m-HfO2(-111), clean surface, etch step CH3F(g) → CH3 (on 1 O) + F (on 1 Hf) (CH3F breaking its C-F bond), 1.31 nm² supercell
functional: transition-state theory on HSE06-D3(BJ)//r2SCAN+rVV10
remark: not checked against measurements
log10 of the rate in s⁻¹ at which a free site reacts over the barrier with the gas at 1 Torr, 250 °C: -7.9
log10 of the rate in s⁻¹ at which a free site reacts over the barrier with the gas at 1 Torr, 600 °C: -3.9
common logarithm of the elementary-step rate constant in s⁻¹ at 25 °C, referenced to the adsorbed state: -15.1
common logarithm of the elementary-step rate constant in s⁻¹ at 250 °C, referenced to the adsorbed state: -3.5
common logarithm of the elementary-step rate constant in s⁻¹ at 600 °C, referenced to the adsorbed state: 2.8

orthorhombic ZrSi2 (space group Cmcm, orthorhombic), N at an interstitial site
functional: r2SCAN + defect scattering theory
remark: not checked against measurements; another form has nearly the same energy
Δρ_0,avg/c in the dilute limit: 35.2 μΩ cm per at.%
a-axis residual resistivity per atomic percent in the dilute limit: 37.2 μΩ cm per at.%
dilute-limit defect resistivity per at.% for current along b: 52.5 μΩ cm per at.%
c-axis residual resistivity per atomic percent in the dilute limit: 15.9 μΩ cm per at.%

bare C54 TiSi2(001) surface, butanal adsorbed, surface cell area 1.57 nm²
functional: transition-state theory on r2SCAN+rVV10
remark: not checked against measurements; the adsorbed molecule has a nearly broken bond; the slab has a lower form
Arrhenius desorption activation energy of the intact molecule at 250 °C: 2.37 eV
lg(A/s⁻¹) for desorption of the undissociated molecule, T = 250 °C: 18.8
log10 of the rate constant for non-dissociative desorption in s⁻¹ at 150 °C: -9.5
log10 of the rate constant for non-dissociative desorption in s⁻¹ at 250 °C: -4.0
log10 of the rate constant for non-dissociative desorption in s⁻¹ at 350 °C: -0.4
log10 of the rate constant for non-dissociative desorption in s⁻¹ at 450 °C: 2.2

Al(CH3)3Cl* → Al(CH3)2Cl* + CH3* on Mo(111)
functional: harmonic transition-state theory on r2SCAN+rVV10//rev-vdW-DF2
remark: the same calculation in rev-vdW-DF2 missed its lab check on barriers
log10(k_f/s⁻¹) at 200 °C: 11.9
log10(k_f/s⁻¹) at 300 °C: 12.1
log10(k_f/s⁻¹) at 400 °C: 12.2
log10(k_rev/s⁻¹) at 300 °C, per site at unit coverages: -2.8